DFT results

BaCu4N2 (P-1) / r2SCAN / largest local moment: 0.22 Bohr magnetons / volume magnetization μ0M: 0.00 T / modulus of the electron spin polarization P(EF): 0.00 % / magnetic energy difference ΔE = E_other − EFM (lowest-energy other order): -22 meV per magnetic atom
TaMoO4 (P2/c) / r2SCAN / largest local moment: 0.54 Bohr magnetons / volume magnetization μ0M: 0.17 T
cubic Fe4Co3Ni (Im-3m) / r2SCAN / largest local moment: 3.09 Bohr magnetons / volume magnetization μ0M: 2.33 T / modulus of the electron spin polarization P(EF): 67 % / magnetic energy difference ΔE = E_other − EFM (lowest-energy other order): 175 meV per magnetic atom
trigonal HfMnNiZn2Ge4 (P3m1) / r2SCAN / largest local moment: 3.80 Bohr magnetons / magnetic energy difference ΔE = E_other − EFM (lowest-energy other order): -32 meV per magnetic atom
CoS (P63mc) / r²SCAN+rVV10 / largest local moment: 2.15 Bohr magnetons / volume magnetization μ0M: 0.00 T / magnetic energy difference ΔE = E_other − EFM (lowest-energy other order): -209 meV per magnetic atom
2H-VSe2 / r²SCAN+rVV10 / largest local moment: 1.05 Bohr magnetons / volume magnetization μ0M: 0.00 T / magnetic energy difference ΔE = E_other − EFM (lowest-energy other order): -2 meV per magnetic atom
tetragonal FeCoNi2B2 (P-42m) / PBEsol (remark: the magnetic order is undecided) / largest local moment: 1.61 Bohr magnetons / volume magnetization μ0M: 0.65 T / modulus of the electron spin polarization P(EF): 28 % / magnetic energy difference ΔE = E_other − EFM (lowest-energy other order): 1 meV per magnetic atom
orthorhombic NaLi6La4V8O24 (Pmm2) / r2SCAN / largest local moment: 1.02 Bohr magnetons / volume magnetization μ0M: 0.00 T / modulus of the electron spin polarization P(EF): 0.00 % / magnetic energy difference ΔE = E_other − EFM (lowest-energy other order): -26 meV per magnetic atom